Computed values

LaCu₂Ga₂ (I4/mmm, #139) / r2SCAN meta-GGA / 5d orbital population per La atom (occupied states): 2.2 / occupied La 5d band center relative to the Fermi level: -2.23 eV / 4f orbital population per La atom (occupied states): 0.2 / occupied La 4f band center relative to the Fermi level: -1.66 eV / 3d orbital population per Cu atom (occupied states): 9.7 / occupied Cu 3d band center relative to the Fermi level: -3.23 eV
La₃Ni₂Rh₆Pt (R3̄m, #166) / r2SCAN meta-GGA / imaginary part of the dielectric constant due to interband transitions at 0.5 eV: 79 / imaginary part of the dielectric constant due to interband transitions at 0.75 eV: 66 / imaginary part of the dielectric constant due to interband transitions at 1 eV: 52 / imaginary part of the dielectric constant due to interband transitions at 1.25 eV: 52 / imaginary part of the dielectric constant due to interband transitions at 1.5 eV: 44 / imaginary part of the dielectric constant due to interband transitions at 2 eV: 26
Cs₂TlScF₆ (Fm3̄m, #225) / r2SCAN meta-GGA / nearest-neighbour Sc–F distance: 2.02 angstrom / nearest-neighbour Tl–F distance: 2.67 angstrom / nearest-neighbour Cs–F distance: 3.33 angstrom
Tb3Tl5 (Cmcm) / r2SCAN meta-GGA / hyperbolic window width: 0.00 eV / avg. Im ε_inter for λ from 800 to 2500 nm: 44
SrLa₄Pt₄ (I4/m, #87) / r2SCAN meta-GGA / ε_1 at 633 nm: -8.8 / Im(ε) at 633 nm: 11
BaLaON (R3m, #160) / r2SCAN meta-GGA / DOS effective mass m_d* of the conduction band: 1.6 mₑ / electron effective density of states (Nc) at 300 K: 4.9e+19 cm⁻³ / ΔE to next CB: 2.80 eV / effective hole mass: 1.2 mₑ / density of states effective mass of holes: 4.4 mₑ / VB effective density of states at 300 K: 2.3e+20 cm⁻³
Ag3Sn4 (C2/m) / r2SCAN meta-GGA / lightness (L*): 92 / color coordinate a*: 0.00 / CIELAB yellow-blue coordinate b*: 3 / CIELAB chroma C*: 3
Cu₅In (P6̄2m, #189) / r2SCAN meta-GGA / mean Cu Bader volume: 12.5 Å^3 / mean In Bader volume: 15.9 Å^3